We ran r²SCAN+rVV10 on CF3COOH on amorphous SiO2 bearing 4.1 nm⁻² F (molecularly adsorbed at 0.69 per nm²) (remark: one small patch, and a learned potential made the glass; the surface is metastable, as it has a lower form) and found that its shortest hydrogen bond (O-H···O, from the adsorbate's H to the acceptor) is 1.82 Å, its largest change in O-H bond length on adsorption is 0.013 Å, its largest change in C-F bond length on adsorption is 0.009 Å and its largest change in C-O bond length on adsorption is -0.006 Å.